DFT results

compound, space group, system, functional, E_form [eV]
Mg₂PbSnSe₄, Pmm2, "neutral Se vacancy (VSe) (site 2 of 4), 32-atom cell, chemical potentials of the pure elements", GGA-PBEsol, 2.31